Simulation summary

Within PBEsol on r²SCAN+rVV10 geometries, an unsupported (110) nanosheet comprising 4 cationic layers of orthorhombic Pbcn-ZrO<sub>2</sub> (hkl relative to a 5.0 Å × 5.6 Å × 5.2 Å cell, unpassivated) (remark: not checked against measurements; the Pbcn crystal isn't quite a minimum; it may have no barrier to the lower form; only metastable) is found to have a surface energy γ (mean of both faces) of 1.32 J/m^2, an energy with respect to the bulk monoclinic (P21/c) phase of 563.5 meV per cation and a magnitude of the vacuum-level step across the film of 0.00 eV.
an O vacancy near the interface of ZrO<sub>2</sub> on SiO<sub>2</sub> on Si(001) (Si-coordinated site (CN = 2) in a-SiO<sub>2</sub>, d = 2.2 Å from interface 1, upper Si(001) face in contact with SiO<sub>2</sub>) was studied in HSE06 hybrid DFT (remark: one site in one model), where its net spin moment of the cell at charge 0 equals 0.00 μ_B and its minimum Si–Si distance across the vacancy (q = 0) equals 2.51 Å.
Within LAK on r²SCAN geometries, an In atom (bonded to 5 O; to 6 O without the defect; 2.78 Å from the defect) at an O vacancy (charge +2; the missing O was bonded to 4 In; nearest metals In at 1.8 Å, In at 2.2 Å, In at 2.2 Å, In at 2.8 Å and In at 3.6 Å) in amorphous 5:1:6 indium-gallium-zinc oxide (remark: such values missed their lab check, which had only other elements; a learned potential made the glass; includes a lasting rearrangement of the glass) is found to have a quadrupole coupling constant C_Q of ¹¹⁵In of 241 MHz.
Within r2SCAN meta-GGA, a Ga atom (neighbours O at 1.83, 1.85, 1.86 and 1.97 Å; nearest metal Zn at 3.18 Å) in amorphous 1:1:2 indium-gallium-zinc oxide (melt-quench model no. 5, without defects) (remark: not checked against measurements; a learned potential made the glass) is found to have a Ga 1s XPS binding energy shift (initial-state approximation) referenced to the mean of all Ga sites in the defect-free film of -0.06 eV.
Within HSE06 on r²SCAN geometries, an O atom (bonded to 2 In, 1 Ga and 1 Zn at 1.90 to 2.31 Å) in amorphous In-Ga-Zn oxide (In:Ga:Zn = 4:2:3) (defect-free, quenched sample 5) (remark: such values missed their lab check; a learned potential made the glass) is found to have a ¹⁷O NMR quadrupolar coupling parameter C_Q of 2.02 MHz.
Cp/RhAl(110) (Al/Rh-terminated) (cell cross-section 1.77 nm^2) was studied in RPBE//rev-vdW-DF2 (remark: not checked against measurements), where its average formation energy per adsorbate with respect to CH<sub>4</sub> and H<sub>2</sub> gases, 4.0 adsorbates/nm² equals 7.15 eV.
wurtzite AlN with B on 4.17% of the cation sites (stress-free, one quasi-random Al46B2N48 cell, uniform polarization reversal through the layered hexagonal structure) was studied in r²SCAN+rVV10, where its average volume per cation in the transition-state structure equals 19.17 Å^3, its c/a (TS) equals 1.292 and its calculated energy band gap (at the transition state) equals 3.72 eV.
A surface O atom (bonded to 3 Ru, and to Al of the adsorbate; 0.1 Å above the adsorbate-free surface's top heavy atom) beside intact adsorbed AlH3(NMe3) on Ru(0001)-(2×2) with 0.25 ML of O in hcp sites (surface coverage 0.99 nm⁻²) was studied in PBEsol ΔSCF on r²SCAN+rVV10 geometries (remark: its lab check passed, but had no case like this; at best metastable, as a reacted form is lower), where its E<sub>B</sub>(O 1s) (E<sub>F</sub> = 0, calibrated to one experimental line) equals 530.67 eV.
Within harmonic transition-state theory on RPBE//rev-vdW-DF2, the reaction iPr-amd* → CH3CH(CH2)NC(CH3)NCH(CH3)CH3* + H* on Al/Ni-terminated NiAl(110) (iPr-amd: N,N'-diisopropylacetamidinate) is found to have a log10 k<sub>fwd</sub> (s⁻¹) at 200 °C of -1.0, a log10 k<sub>fwd</sub> (s⁻¹) at 300 °C of 1.3, a log10 k<sub>fwd</sub> (s⁻¹) at 400 °C of 3.0 and a log₁₀(k_−1/s⁻¹), reverse step, per site with θ = 1 for each reacting adsorbate, T = 300 °C of 6.3.
Within LC-ωPBE-D3(BJ)/SMD//B3LYP-D4, Si–Si bond cleavage by aqueous F⁻ at the (100)-like SiF<sub>2</sub>-Si edge site of the H-terminated Si10 cage cluster (associative pathway, 3 additional explicit waters, etchant concentration 1 mol/L) (remark: this method missed its lab check) is found to have a Gibbs free energy of activation ΔG‡ at 25 °C for the greatest climb from the reactants or any previously reached minimum of 67.2 kJ/mol and a log₁₀(k<sub>TST</sub>/s⁻¹) per bond (25 °C, [etchant] = 1 M) of 1.0.
Within r²SCAN+rVV10//rev-vdW-DF2, the surface step AlH3F* + RuF4* → RuHF4* + AlH2F* on the aluminum-terminated (100) face of RuAl (remark: this method puts whole depositions too far uphill) is found to have a reaction energy at infinite separation of the adsorbed species of 0.94 eV.
The reaction N-H* + Si2Cl6 → N-Si(SiCl3)Cl2* + HCl on amorphous Si<sub>3</sub>N<sub>4</sub> film surface with NH<sub>2</sub> and NH site densities of 4.3 and 4.3 nm⁻², respectively (simulation cell cross-section 1.16 nm²) was studied in ωB97M-V//r²SCAN+rVV10 (remark: r2SCAN+rVV10 missed its lab check on barriers; its edge-sharing tetrahedra may be unusually reactive; one patch of a glass that a learned potential made; the slab has a lower form), where its transition-state energy referenced to the reactants at infinite separation equals -0.56 eV.